Within r2SCAN, Sr2Ca3Ga5Si5 (P-6m2) is found to have an interband part of Im ε(ω) at a photon energy of 3 eV of 13 and an interband part of Im ε(ω) at a photon energy of 5 eV of 7.5.

Ti3Rh2Zn3 (P-62m) was studied in r2SCAN, where its interband part of Im ε(ω) at a photon energy of 0.5 eV equals 90, its interband part of Im ε(ω) at a photon energy of 0.75 eV equals 69, its interband part of Im ε(ω) at a photon energy of 1 eV equals 46, its interband part of Im ε(ω) at a photon energy of 1.25 eV equals 34, its interband part of Im ε(ω) at a photon energy of 1.5 eV equals 26 and its interband part of Im ε(ω) at a photon energy of 2 eV equals 27.

La5Y2In (Fmm2) was studied in r2SCAN, where its interband part of Im ε(ω) at a photon energy of 0.5 eV equals 100, its interband part of Im ε(ω) at a photon energy of 0.75 eV equals 58, its interband part of Im ε(ω) at a photon energy of 1 eV equals 47, its interband part of Im ε(ω) at a photon energy of 1.25 eV equals 41, its interband part of Im ε(ω) at a photon energy of 1.5 eV equals 34 and its interband part of Im ε(ω) at a photon energy of 2 eV equals 23.

Pt5Se4 (P21/c) was studied in r2SCAN, where its interband part of Im ε(ω) at a photon energy of 0.5 eV equals 74, its interband part of Im ε(ω) at a photon energy of 0.75 eV equals 43, its interband part of Im ε(ω) at a photon energy of 1 eV equals 32, its interband part of Im ε(ω) at a photon energy of 1.25 eV equals 30, its interband part of Im ε(ω) at a photon energy of 1.5 eV equals 26 and its interband part of Im ε(ω) at a photon energy of 2 eV equals 18.

Within r2SCAN, MnFeCoAl (F-43m) is found to have an interband part of Im ε(ω) at a photon energy of 0.5 eV of 30, an interband part of Im ε(ω) at a photon energy of 0.75 eV of 7.2, an interband part of Im ε(ω) at a photon energy of 1 eV of 17, an interband part of Im ε(ω) at a photon energy of 1.25 eV of 25, an interband part of Im ε(ω) at a photon energy of 1.5 eV of 30 and an interband part of Im ε(ω) at a photon energy of 2 eV of 26.

Within r2SCAN, ZrTiAu4 (P4/mmm) is found to have an interband part of Im ε(ω) at a photon energy of 3 eV of 11 and an interband part of Im ε(ω) at a photon energy of 5 eV of 16.

Within r2SCAN, La6AgIn (I4/mmm) is found to have an interband part of Im ε(ω) at a photon energy of 3 eV of 8.5 and an interband part of Im ε(ω) at a photon energy of 5 eV of 3.8.

ZrMoP (P-62m) was studied in r2SCAN, where its interband part of Im ε(ω) at a photon energy of 3 eV equals 26 and its interband part of Im ε(ω) at a photon energy of 5 eV equals 9.0.

Co2FeGa (Fm-3m) was studied in r2SCAN, where its interband part of Im ε(ω) at a photon energy of 0.5 eV equals 4.9, its interband part of Im ε(ω) at a photon energy of 0.75 eV equals 1.6, its interband part of Im ε(ω) at a photon energy of 1 eV equals 1.7, its interband part of Im ε(ω) at a photon energy of 1.25 eV equals 3.3, its interband part of Im ε(ω) at a photon energy of 1.5 eV equals 18 and its interband part of Im ε(ω) at a photon energy of 2 eV equals 40.

Ti2NbMo3 (Imma) was studied in r2SCAN, where its interband part of Im ε(ω) at a photon energy of 0.5 eV equals 120, its interband part of Im ε(ω) at a photon energy of 0.75 eV equals 49, its interband part of Im ε(ω) at a photon energy of 1 eV equals 30, its interband part of Im ε(ω) at a photon energy of 1.25 eV equals 28, its interband part of Im ε(ω) at a photon energy of 1.5 eV equals 17 and its interband part of Im ε(ω) at a photon energy of 2 eV equals 18.

Sc5Ni2Ru (I4/mcm) was studied in r2SCAN, where its interband part of Im ε(ω) at a photon energy of 0.5 eV equals 76, its interband part of Im ε(ω) at a photon energy of 0.75 eV equals 50, its interband part of Im ε(ω) at a photon energy of 1 eV equals 36, its interband part of Im ε(ω) at a photon energy of 1.25 eV equals 26, its interband part of Im ε(ω) at a photon energy of 1.5 eV equals 22 and its interband part of Im ε(ω) at a photon energy of 2 eV equals 22.

Within r2SCAN, Mg5Pd4Cu (P4/mmm) is found to have an interband part of Im ε(ω) at a photon energy of 0.5 eV of 95, an interband part of Im ε(ω) at a photon energy of 0.75 eV of 34, an interband part of Im ε(ω) at a photon energy of 1 eV of 15, an interband part of Im ε(ω) at a photon energy of 1.25 eV of 9.6, an interband part of Im ε(ω) at a photon energy of 1.5 eV of 7.9 and an interband part of Im ε(ω) at a photon energy of 2 eV of 7.2.